First-principles data

With DFT (r2SCAN), we obtain for the (11-20) surface of ZrAuGa (P-6m2) (8.7 Å film) a mean nearest-neighbor separation of 2.648 Å, a z_max − z_min of the slab's atomic positions of 6.793 Å and a minimum nearest-neighbour distance of 2.491 Å. Calculations on I_Se in Al₂GeSe (I4̄2d) (substitution level 1/10) with hybrid DFT (HSE06) (remark: doubtful: it includes the strain energy of another functional's geometry) yield a ΔE_sub of 2.50 eV. With vdW-DF2, we obtain for a (101̄0)-oriented surface of InScZr (P6₃/mmc) (13.0 Å thick) (remark: doubtful: the cells may differ in a second way, such as a distortion that only some of them made, so their differences needn't come from the stated change) an electronic DOS in a window of about ±0.2 eV centered on the Fermi energy of 1.456 states/eV per atom. With optB88-vdW, we obtain for Sn substituting for In (site 1 of 3) in In3GaAl3P7 (R3m) (1 in 9) (remark: doubtful: it includes the strain energy of another functional's geometry) a ΔE_sub of 1.21 eV. Calculations on CoO₆Sr₂U (Fm3̄m) with DFT (PBEsol) yield a Poisson's ratio (Voigt–Reuss–Hill average) of 0.348, a longitudinal wave speed cL in a polycrystal of 5.356 km s⁻¹, a transverse acoustic velocity vT in polycrystalline form of 2.587 km s⁻¹ and a Debye temperature (elastic) of 364.2 K. With DFT (r2SCAN), we obtain for the (010) surface of Y6PSe3S2 (C2/m) (5.9 Å film) an electron work function of 2.50 eV. With DFT (LDA), we obtain for Ga₄InN₂P₂Sb (Imm2) an electronic DOS in a window of about ±0.4 eV centered on the Fermi energy of 0.175 states/eV per atom. Calculations on Cr₆Ta₇ (R3̄m) with HSEsol yield a calculated band-gap energy of 0.00 eV. With DFT (PBEsol), we obtain for Cdᵢ× in Cd₅S₃Te₃Zn (Cm) (36-atom supercell, referenced to the pure elements) an energy of formation of 1.81 eV. With mBEEF, we obtain for a sheet of Cl₂GeY₂ (P3̄m1) (2-layer slab) an EA of 4.19 eV. Calculations on Mn₅NiS₈ (I4̄m2) with HISS yield a largest single-site spin moment (m_max) of 4.056 Bohr magnetons. Calculations on a (010)-oriented surface of Hg₂MgTe₃ (Cc) (20.6 Å thick) with PBEsol+D3(BJ) (remark: doubtful: it includes the strain energy of another functional's geometry) yield an E_surf of 0.51 J m⁻².